Computed values

Compound & Space group & Case & Theory & Remark & Result \\
\hline
cubic Be3N2 & #206 & - & r²SCAN & - & rms displacement along one axis at 0 K (Be) 0.058 Å; rms displacement along one axis at 0 K (N) 0.046 Å \\
rhombohedral As2K4Zn & #166 & 300 K & r²SCAN+rVV10 & - & cubic forces at classical thermal displacements percent of harmonic 27; four phonon percent of heat carrying phonons scattering 11; tunnelling percent of conductivity 9 \\
InWO4 & P21/c & - & r²SCAN+U and HSE06 & - & highest polar longitudinal frequency 734 cm-1 \\
orthorhombic Al5As3S3 & #25 & 600 K & r²SCAN & - & median speed (heat carriers along the worst direction) 1.7 km/s; median lifetime (heat carriers along the worst direction) 39 ps \\
monoclinic BiBrMnS2 & #12 & - & r²SCAN & without LO-TO splitting & top optical phonon 304 cm⁻¹ \\
α-HgS & - & - & r²SCAN & - & rms displacement along one axis (S, 0 K) 5.5 pm; rms displacement along one axis (S, 300 K) 12.4 pm; rms displacement along one axis (Hg, 0 K) 4.2 pm; rms displacement along one axis (Hg, 300 K) 14.0 pm \\
cubic F6Rb3Sc & #225 & negative charge carriers (e⁻) & HSE06 + spin-orbit coupling & - & Seebeck coefficient at 900 K (doping 1e+18 per cm³) -553 μV/K; Seebeck coefficient at 900 K (doping 1e+19 per cm³) -356 μV/K; Seebeck coefficient at 900 K (doping 1e+20 per cm³) -170 μV/K \\
trigonal CuLuS2 & #156 & - & r²SCAN & - & strongest infrared line 205 cm-1; strongest infrared line's intensity 921 km/mol; total infrared intensity 1208 km/mol; highest polar longitudinal frequency 360 cm-1 \\
monoclinic BaCa2SrTe4 & #10 & 600 K & r²SCAN+rVV10 & - & lattice thermal conductivity 2.3 W/(m K); isotopically pure lattice thermal conductivity 2.3 W/(m K); lattice thermal conductivity in 100 nm grains 1.7 W/(m K); lattice thermal diffusivity 2.0 mm²/s; isochoric heat capacity 1.15 MJ/(m³ K); heat capacity weighted anharmonic linewidth percent of frequency 3.5 \\
tetragonal CuFeO6Te & #102 & - & HSE06 & - & electronic permittivity 7.35; refractive index 2.71; birefringence 0.259; reflectance below the gap 0.213; electronic polarisability 15.4 Å³ per formula unit \\
RhIn3 & P42/mnm & - & r²SCAN & - & plasma energy (a) 2.4 eV; plasma energy (c) 2.9 eV \\
La2O2(SO4) & C2/c & at 300 K & r²SCAN & - & frequency below which heat is carried (50%) 69 cm-1; frequency below which heat is carried (90%) 348 cm-1 \\
NaCl-type AsSn & - & - & r²SCAN & - & highest mode slope 7.4 cm-1/GPa; highest mode Gruneisen parameter 6.50; least Gruneisen parameter of modes from 50 cm-1 6.5; bulk modulus 72 GPa \\
orthorhombic Br9Cs5Nb2S4 & #71 & - & r²SCAN and r²SCAN+rVV10 & - & static permittivity 6 \\
GaAl4P5 & Imm2 & - & r²SCAN & - & elastic constant (C11) 170 GPa; elastic constant (C12) 34.4 GPa; elastic constant (C13) 66.1 GPa; elastic constant (C22) 170 GPa; elastic constant (C23) 66.2 GPa; elastic constant (C33) 138 GPa \\
trigonal CaMg5P4 & #164 & 300 K & r²SCAN & - & median free path (heat carriers) 15 nm; median speed (heat carriers) 3.9 km/s; median lifetime (heat carriers) 3.0 ps \\